{"formula": "wurtzite gallium mononitride", "sg": "P6_3mc, no. 186", "case": "Ga monovacancy paired with Si substituting for Ga, charge 0, spin 1, about C1 symmetry, nucleus: Ga with 4 N at 1.91 to 1.99 Å, 5.15 Å from the atom with the most spin", "xc": "r²SCAN on HSE06 geometries", "remark": "the ground state is unsure; the isotropic part lacks core polarization; in a test radical the isotropic part was over 25% off the all-electron value", "isotropic ⁶⁹Ga hyperfine coupling a [MHz]": -54.8, "axial ⁶⁹Ga hyperfine coupling b (A∥ = a + 2b) [MHz]": 0.52}